Computed values

Task: estimate the PET-MAD-S 1.6 (machine-learned potential) result for MgCdHgTe3 (#44) (remark: without LO-TO splitting).
Answer: top optical phonon 259 cm⁻¹

Q: What does PET-OMAD-S (machine-learned potential) give for SrAu2Ga (#166) (remark: without LO-TO splitting)?
A: The top optical phonon is 158 cm⁻¹.

Task: estimate the PBEsol result for Lu3GaC2F4 (#8).
Answer: lowest optical phonon at the zone centre (negative if imaginary) -106.3 cm⁻¹, mean electronic relative permittivity 5.327 and long-wavelength refractive index (mean over directions) 2.308

Task: estimate the PBEsol+DMFT result for BaMnSO (P21/m) (+2% biaxial strain in the (010) plane, other dimensions held).
Answer: largest lasting moment of a d shell in the paramagnet 4.752 μB and largest instantaneous moment of a d shell 4.778 μB

Q: What does r2SCAN give for Ir6Zn3Al2Ga (#71)?
A: The longest distance from Zn to its first shell of neighbours is 2.612 Å.

Task: estimate the MS-PBEl result for Ir8PdPt (#83).
Answer: volume 14.1 Å³ per atom

Task: estimate the PBEsol result for CuAgZnSiS4 (#82).
Answer: energy of formation -0.53 eV per atom

Q: What does r2SCAN give for Al3AsSb2 (#156) (-2.4% biaxial strain in the (0001) plane)?
A: The lowest optical phonon at the zone centre (negative if imaginary) is 49.19 cm⁻¹, the mean lattice thermal conductivity at 300 K is 39.53 W/(m K), the lattice thermal conductivity across the c axis at 300 K is 41.58 W/(m K) and the mean lattice thermal conductivity at 300 K with a single isotope of each element is 40.36 W/(m K).